DFT results

| formula | system | theory | remark | intensity-weighted mean harmonic frequency [cm-1] |
|---|---|---|---|---|
| low-cristobalite SiO₂(101) (single-silanol coverage: 4.9 nm⁻²) | band of the Si-O stretch of OH bonded to Si (mixed with the bend of OH bonded to Si; motion of the slab's own bonds; the higher in wavenumber of 2 such; 2 modes per cell) at the reacting site before the step O-SiMe3* + AlMe2(OiPr) → O-AlMe(OiPr)* + SiMe4 (earlier: SiMe3(NMe2) binds at O-H and loses NMe2 as HNMe2), 1.6 nm² supercell | PBEsol | such values missed their lab check in r2SCAN+rVV10 | 952 |